Computed values

PBEsol+DMFT run on Ta2W3CrN6 (space group C2/m, #12) finished: largest paramagnetic-state d-shell local moment at long times = 0.510 Bohr magnetons, maximum instantaneous local moment of a d shell = 1.834 Bohr magnetons, ratio of the quasiparticle effective mass to the band mass = 1.236
PBEsol+DMFT run on vanadium digermanide (VGe2) (space group P6222, #180), under biaxial strain of +3.6% in the (11-20) plane, other dimensions fixed finished: largest paramagnetic-state d-shell local moment at long times = 0.412 Bohr magnetons, maximum instantaneous local moment of a d shell = 1.972 Bohr magnetons, ratio of the quasiparticle effective mass to the band mass = 1.376
PBEsol+DMFT run on Co2AgAl (space group P4/mmm, #123), at the lattice parameters of Co2CuAl finished: largest paramagnetic-state d-shell local moment at long times = 0.555 Bohr magnetons, maximum instantaneous local moment of a d shell = 1.448 Bohr magnetons, ratio of the quasiparticle effective mass to the band mass = 1.939
PBEsol+DMFT run on C40 chromium disilicide (space group P6222, #180), -1.5% isotropic strain within the (0001) plane finished: largest paramagnetic-state d-shell local moment at long times = 0.065 Bohr magnetons, maximum instantaneous local moment of a d shell = 1.790 Bohr magnetons